Simulation summary

Formula & System & Method & Remark & Nuclear quadrupole coupling constant C_Q of ¹⁷O [MHz] \\
\hline
low-density a-InGaZnO4 (ρ = 4.75 g/cm³) & O atom (bonded to 1 In and 2 Ga at 1.84 to 2.18 Å), quenched structure 2, no defects & LAK on r2SCAN geometries & such values missed their lab check; a learned potential made the glass & 3.81 \\